Calculated properties

## CoMoNbTi [Imm2]
r2SCAN meta-GGA results
DOS within ~0.2 eV of E_F: 1.054 states/eV per atom
average Fermi velocity: 3.043 10⁵ m/s

## AlCuTi [P-6m2]
vdW-DF-C09 results
DOS within ~0.2 eV of E_F: 0.793 states/eV per atom
average Fermi velocity: 2.972 10⁵ m/s

## NiRh₄Ir₄, (110)-oriented film, about 11 Å thick (on the ordered crystal's own axes), with Pd for the outermost Ir
HISS results
DOS within ~0.2 eV of E_F: 0.833 states/eV per atom

## Pd2Te2SeS [P3m1]
rev-vdW-DF2 results
DOS within ~0.2 eV of E_F: 0.418 states/eV per atom

## (100)-oriented AlIn₂Zr surface [I4/mmm], 8.2 Å film
DFT-LDA results
remark: doubtful
DOS within ~0.2 eV of E_F: 0.756 states/eV per atom

## Ni₂Pd [P-3m1]
vdW-DF2 results
DOS within ~0.2 eV of E_F: 1.604 states/eV per atom
electron spin polarization in an energy window around E_F: -67.18 %
highest spin moment of any atom: 0.681 μ_B

## (100)-oriented Al₂Cu₄Ag surface [I4/mmm], 7.5 Å film
r2SCAN meta-GGA results
DOS within ~0.2 eV of E_F: 0.285 states/eV per atom

## (100)-oriented Cu₄Ni₃ surface [C2/m], 8.2 Å film
BEEF-vdW results
DOS within ~0.2 eV of E_F: 0.942 states/eV per atom

## (101)-oriented WTa₅ surface [P4/mmm], 12.4 Å film
HSE06 hybrid DFT results
DOS within ~0.2 eV of E_F: 0.827 states/eV per atom

## (100)-oriented TlFe₂Se₂ surface [I4/mmm], 5.4 Å film
DFT (PBEsol) results
DOS within ~0.2 eV of E_F: 0.742 states/eV per atom
electron spin polarization in an energy window around E_F: -65.64 %
highest spin moment of any atom: 2.600 μ_B

## NiCoCaGe₂ [I-4m2]
optB88-vdW results
DOS within ~0.2 eV of E_F: 0.675 states/eV per atom
electron spin polarization in an energy window around E_F: -5.65 %
highest spin moment of any atom: 0.563 μ_B

## (110)-oriented CoFeVTi surface [F-43m], 6.1 Å film
r2SCAN meta-GGA results
remark: doubtful
DOS within ~0.2 eV of E_F: 0.804 states/eV per atom
electron spin polarization in an energy window around E_F: -17.87 %
highest spin moment of any atom: 2.171 μ_B